r²SCAN run on Ag2GeS2Se2Sr (C2) finished: conduction-band effective mass = 0.27 mₑ
r2SCAN+rVV10 run on C10H10OS (P-1) finished: conduction-band effective mass = 3.50 mₑ
r2SCAN+U run on BaCdCoF6 (P-31c) finished: conduction-band effective mass = 0.58 mₑ
r²SCAN run on AsHfKO5 (C2/c) finished: conduction-band effective mass = 0.54 mₑ
r2SCAN+rVV10 run on Br8Ge3K2 (C2/m) finished: conduction-band effective mass = 0.57 mₑ
r2SCAN+U run on K3CuNi2F9 (C2/m) finished: conduction-band effective mass = 4.10 mₑ
r²SCAN run on Ba2BiO6V (Cmc2_1) finished: conduction-band effective mass = 1.40 mₑ
r²SCAN run on ordered Zr0.5Ti0.5O2 (C2/m) finished: conduction-band effective mass = 3.30 mₑ
r²SCAN run on lithium thioantimonite (Pna2_1) finished: conduction-band effective mass = 0.74 mₑ
r²SCAN run on CHo2N2O2 (P-3m1) finished: conduction-band effective mass = 0.72 mₑ
r²SCAN run on AgCsO6P2 (P2_1/c) finished: conduction-band effective mass = 0.54 mₑ
r²SCAN run on BaCuS3Sm (Cmcm) finished: conduction-band effective mass = 0.60 mₑ
r2SCAN+rVV10 run on Cl4CuRbTl (P2_1/m) finished: conduction-band effective mass = 7.60 mₑ
r2SCAN+U run on CrF6Mg (P312) finished: conduction-band effective mass = 19.00 mₑ
r2SCAN+rVV10 run on Ag2Br6PbSn (R-3) finished: conduction-band effective mass = 0.59 mₑ
r²SCAN run on AsCdFO2 (P2_1/m) finished: conduction-band effective mass = 0.96 mₑ
r2SCAN+U+rVV10 run on BiCl6NiRb (P312) finished: conduction-band effective mass = 16.00 mₑ
r2SCAN+rVV10 run on Ge(SO4)2·2H2O (P2_1/c) finished: conduction-band effective mass = 0.87 mₑ
r²SCAN run on N8Na3Ta3W (R-3m) finished: conduction-band effective mass = 0.81 mₑ
r²SCAN run on Cs2Cu4Gd4S9 (C2/m) finished: conduction-band effective mass = 0.92 mₑ
r2SCAN+rVV10 run on C2H8NO6P (P21/c) finished: conduction-band effective mass = 39.00 mₑ
r2SCAN+rVV10 run on α-nitrogen (N) finished: conduction-band effective mass = 1.90 mₑ
r2SCAN+rVV10 run on HfTe6Cl6 (Pbcm) finished: conduction-band effective mass = 1.60 mₑ
r2SCAN+rVV10 run on RbAs2Se4 (P-1) finished: conduction-band effective mass = 0.65 mₑ